Calculated properties

r2SCAN+rVV10 gives NaGaTe2 [I-42d] a magnetization M of 0.00 μ_B/atom.